Simulation summary

Compound  Space group  System  Functional  Remark  Result
orthorhombic HfSnSi2O8  Cmmm  neutral O monovacancy (next to 2 Si), 24-atom simulation cell  B1WC  -  calculated width of the largest electronic gap close to E_F 1.545 eV; calculated electronic gap between occupied and empty levels 1.362 eV
orthorhombic Ag4Cu  Pmmm  (110) surface plane, 6.8 Å thick layer  HSE  -  calculated electronic band gap 0.00 eV
MgCd4Se5  I-4  (100) surface, 4.8 Å film  r2SCAN+D3(BJ)  doubtful: it includes the strain energy of another functional's geometry  surface energy 0.65 J m⁻²
scheelite-type YVO4  -  substitutional Te impurity at the Y site, 1 in every 4 substituted  r²SCAN  -  total spin magnetic moment of the cell 1 μ_B; largest single-site spin moment (m_max) 0.762 μ_B
hexagonal ZrCu2Sn  P63/mmc  neutral Cu on the Sn site, 32-atom simulation cell  SOGGA  -  N(E) within ~0.4 eV of E_F 0.240 states/eV per atom
tetragonal MgMo4Ir5  P4/mmm  (101) surface plane, 11.0 Å thick layer  HSE  -  N(E) within ~0.2 eV of E_F 0.564 states/eV per atom
rhombohedral FeNi6  R-3  (10-11) surface plane, 12.3 Å thick layer  HISS  doubtful: it includes the strain energy of another functional's geometry  surface energy 1.35 J m⁻²
CaY2ZrO6  R3  -  r²SCAN  -  length of lattice vector a 5.707 Å; c-axis lattice parameter 14.95 Å
rhombohedral Sc4AgCu2Al  R-3m  neutral Al monovacancy, 32-atom simulation cell  HSE  -  N(E) within ~0.4 eV of E_F 0.582 states/eV per atom
monoclinic ordered Ga0.625Al0.375P  Pm  substitutional N impurity at the P site (site 1 of 8), 1 in every 16 substituted  HSE  -  calculated width of the largest electronic gap close to E_F 1.238 eV; calculated electronic gap between occupied and empty levels 1.238 eV
LaRhAgGa2  Cmme  Li substituting for Ag, 1 in 6  AM05  doubtful: it includes the strain energy of another functional's geometry  energy of substitution 0.11 eV
hexagonal ScAuIn  P-62m  -  SOGGA  -  calculated electronic band gap 0.00 eV
orthorhombic Ca3VN3  Cmcm  -  PBEsol+DMFT  -  maximum PM-phase persistent d-shell moment 0.030 μ_B; maximum equal-time d-shell moment 1.516 μ_B
SrPt2GaAl  I-4m2  (100) surface, 8.4 Å film  r²SCAN  -  N(E) within ~0.2 eV of E_F 0.431 states/eV per atom
cubic WCr4Ga  F-43m  substitutional Cd impurity at the Ga site, 1 in every 4 substituted  r2SCAN-L  -  N(E) within ~0.4 eV of E_F 0.657 states/eV per atom
Mn2FePt2Ni7  Cmmm  neutral Ni vacancy (next to 4 Mn, 4 Ni and 4 Pt), 24-atom cell  SOGGA11  -  N(E) within ~0.4 eV of E_F 1.080 states/eV per atom; spin polarization near the Fermi level -3.77 %; total spin magnetic moment of the cell 27.95 μ_B; largest single-site spin moment (m_max) 3.351 μ_B
B2 FeSi  -  substitutional Pb impurity at the Si site, 1 in every 16 substituted  r2SCAN+SOC  doubtful: the average over energy may be far from the value at the Fermi level itself, and can even change the other way  N(E) within ~0.4 eV of E_F 0.483 states/eV per atom
hexagonal AlB2N3  P63/mcm  -  HSE  doubtful: it includes the strain energy of another functional's geometry  ΔE_f -1.11 eV atom⁻¹
tetragonal Sc2TiZn3  P4/mmm  (110) surface plane, 13.7 Å thick layer  SOGGA  -  N(E) within ~0.2 eV of E_F 1.149 states/eV per atom
triclinic CuV2F12  P-1  two-dimensional crystal, layer number N = 1  BEEF-vdW  -  ionization potential 8.49 eV
cubic ZrCoZnIn  F-43m  neutral C interstitial, 32-atom simulation cell  r²SCAN  -  N(E) within ~0.4 eV of E_F 0.414 states/eV per atom; spin polarization near the Fermi level -36.46 %; total spin magnetic moment of the cell 4.255 μ_B; largest single-site spin moment (m_max) 1.357 μ_B
trigonal Cs2LiIrBr6  P-3m1  -  DD-RSH-CAM  -  calculated width of the largest electronic gap close to E_F 5.245 eV; calculated electronic gap between occupied and empty levels 5.245 eV
trigonal TiSi3TaC5  P3m1  substitutional B impurity at the C site (site 2 of 5), 1 in every 20 substituted  PET-MAD-S 1.6 (machine-learned potential)  -  energy of substitution 1.48 eV
orthorhombic ordered In0.8Al0.2As0.4Sb0.6  Imm2  (100) surface plane, 6.6 Å thick layer  DFT-LDA  -  conduction band minimum below the vacuum level 4.61 eV